{"formula": "WC-type niobium mononitride", "case": "(11-20) surface, 14.8 Å film", "xc": "DFT (LDA)", "work function [eV]": 3.9, "experimental value": "NbN (phase not stated): work function 3.92 eV"}
{"formula": "Li2TaNbO6", "sg": "R-3", "case": "(11-20) surface, 10.4 Å film", "xc": "DFT-PBEsol", "remark": "doubtful: the cells may differ in a second way, such as a distortion that only some of them made, so their differences needn't come from the stated change", "calculated smallest direct gap [eV]": 3.145}
{"formula": "Hg2Zn3S4Se", "sg": "Imm2", "case": "(010) surface, 5.9 Å film", "xc": "SCAN", "calculated band gap [eV]": 1.4}
{"formula": "Cd2ZnS2Se", "sg": "I-4m2", "case": "(100) surface, 6.1 Å film", "xc": "DFT-r2SCAN", "surface energy [J/m2]": 0.5}
{"formula": "titanium monosilicide (TiSi)", "case": "(010) film, about 12 Å thick, with Ta for the outermost Ti", "xc": "PW91", "density of states within about 0.2 eV of the Fermi level [states/eV per atom]": 0.658}
{"formula": "RuIrPtNiAl4", "sg": "Pmmm", "xc": "PET-OMat-S (machine-learned potential)", "volume [Å³/atom]": 13}
{"formula": "GeAs", "case": "sheet", "xc": "GLLB-SC", "remark": "doubtful", "electron effective mass [m_e]": 0.26}
{"formula": "Ga6N3P2As", "sg": "P1", "case": "neutral Ga vacancy (site 5 of 6), 24-atom cell, from the pure elements", "xc": "DFT-PBEsol", "formation energy [eV]": 2.7}